First-principles data

perfect crystal of hcp Ru, T = 0 K, pulled ⊥ (10-15), fixed transverse lattice, no shear, minimal cell (no slip possible), σ > 0 in tension by r²SCAN → normal stress at 13.5% strain 40.0 GPa, normal stress at 15% strain 37.9 GPa, normal stress at 18% strain 34.3 GPa
perfect crystal of C11b MoSi2, T = 0 K, pulled ⊥ (112), fixed transverse lattice, no shear, minimal cell (no slip possible), σ > 0 in tension by RPBE → normal stress at 15.75% strain 32.6 GPa, normal stress at 16.5% strain 32.5 GPa, normal stress at 18% strain 31.8 GPa, normal stress at 21% strain 28.7 GPa, normal stress at 24% strain 25.7 GPa
Sb on Cu sites at the Σ9 (221)[1-10] STGB in fcc Cu, 1 Sb atom per 0.39 nm² of GB, loaded normal to the GB at 0 K, lateral dimensions fixed, 80-site bicrystal, minimum width 5.1 Å, GB spacing 12 Å, strain relative to the clean bicrystal length, tension positive by PBEsol → normal stress at 16.5% strain 14.7 GPa, normal stress at 17.25% strain 13.8 GPa, normal stress at 18% strain 12.8 GPa, normal stress at 21% strain 14.3 GPa
Σ9 (221)[1-10] STGB in fcc Ag, extension normal to the interface at 0 K, in-plane cell vectors frozen, 80-site bicrystal, minimum width 5.8 Å, interfaces 14 Å apart, 450 eV kinetic energy cutoff, strain relative to the solute-free bicrystal length, tensile stress positive by RPBE → normal stress at 12% strain 4.9 GPa, normal stress at 15% strain 5.1 GPa